Simulation summary

Compound	Case	Method	Remark	Harmonic wavenumber of the guest with the glass held still (highest mode) [cm-1]	Harmonic wavenumber of the guest with the glass held still (2nd highest mode) [cm-1]	Harmonic wavenumber of the guest with the glass held still (3rd highest mode) [cm-1]	Harmonic wavenumber of the guest with the glass held still (4th highest mode) [cm-1]	Harmonic wavenumber of the guest with the glass held still (5th highest mode) [cm-1]
a-GeSe2	one CO molecule, transition state at a single cell's bottleneck: centre to nearest atom of the empty glass 1.98 Å, shortest guest–glass separation O···Se 2.93 Å	r2SCAN+rVV10	a learned potential made the glass	2100	220	160	140	120